Ag2Cu3Pt (P-3m1, no. 164); DFT (PBEsol); electronic density of states near the Fermi level (within about 0.2 eV) 0.334 states/eV per atom; GH 58.81 GPa; VRH-averaged elastic modulus E 157.6 GPa; single-crystal elastic constant C11 268.8 GPa; single-crystal elastic constant C12 119.2 GPa; single-crystal elastic constant C13 108.7 GPa
CuGaO6W2 (R3, no. 146), +0.8% biaxial strain in the (0001) plane; AM05; electronic density of states near the Fermi level (within about 0.2 eV) 0.528 states/eV per atom
CSn7 (Pm, no. 6); DFT-LDA; electronic density of states near the Fermi level (within about 0.2 eV) 0.185 states/eV per atom
Al2Te3 (R-3m, no. 166); rVV10; electronic density of states near the Fermi level (within about 0.2 eV) 0.253 states/eV per atom
CHf2N3Ti2 (Cmmm, no. 65); DFT (PBEsol); electronic density of states near the Fermi level (within about 0.2 eV) 0.334 states/eV per atom; GH 187.9 GPa; VRH-averaged elastic modulus E 458.6 GPa; νH 0.220; longitudinal sound velocity vl (polycrystalline) 7.294 km/s; transverse elastic wave velocity in the polycrystal 4.368 km/s
Ag2BaGaSn (Imm2, no. 44); DFT (PBEsol); electronic density of states near the Fermi level (within about 0.2 eV) 0.500 states/eV per atom; GH 19.94 GPa; VRH-averaged elastic modulus E 53.54 GPa; isotropically averaged Drude plasma energy 4.305 eV; direction-averaged resistivity scaling figure of merit (ρ0λ) 18.34 10⁻¹⁶ Ω m²; νH 0.343
NiTe (Cmcm, no. 63); DFT (PBEsol); electronic density of states near the Fermi level (within about 0.2 eV) 0.546 states/eV per atom; mean Fermi velocity ⟨vF⟩ 4.807 10⁵ m/s; isotropically averaged Drude plasma energy 4.739 eV; direction-averaged resistivity scaling figure of merit (ρ0λ) 12.94 10⁻¹⁶ Ω m²
Zr2NiSn (P21/m); r2SCAN+rVV10; electronic density of states near the Fermi level (within about 0.2 eV) 0.817 states/eV per atom
Ti2ZrVGe2 (P-4m2); vdW-DF3-opt2; electronic density of states near the Fermi level (within about 0.2 eV) 0.910 states/eV per atom
orthorhombic B2Os (Pmmn, no. 59), at 6 GPa; HSE06 hybrid DFT; electronic density of states near the Fermi level (within about 0.2 eV) 0.132 states/eV per atom
BaGaZn (P4/nmm, no. 129); HSE06 hybrid DFT (remark: doubtful: the average over energy may be far from the value at the Fermi level itself, and can even change the other way); electronic density of states near the Fermi level (within about 0.2 eV) 0.506 states/eV per atom
Al2PdPt3Zr2 (P3m1, no. 156); DFT (PBEsol); electronic density of states near the Fermi level (within about 0.2 eV) 0.576 states/eV per atom; GH 65.67 GPa; VRH-averaged elastic modulus E 176.2 GPa; single-crystal elastic constant C11 280.0 GPa; single-crystal elastic constant C12 157.0 GPa; single-crystal elastic constant C13 120.9 GPa
Al4GaInPd4 (C2/m, no. 12), at 9 GPa; r2SCAN meta-GGA; electronic density of states near the Fermi level (within about 0.2 eV) 0.227 states/eV per atom
Mo3W5 (C2, no. 5); DFT-LDA; electronic density of states near the Fermi level (within about 0.2 eV) 0.549 states/eV per atom
InGa2AsSb2 (P3m1); rSCAN; electronic density of states near the Fermi level (within about 0.2 eV) 0.054 states/eV per atom
La2NiGa (Amm2), on the lattice of La2PtGa; OFR2; electronic density of states near the Fermi level (within about 0.2 eV) 1.242 states/eV per atom; mean Fermi velocity ⟨vF⟩ 1.909 10⁵ m/s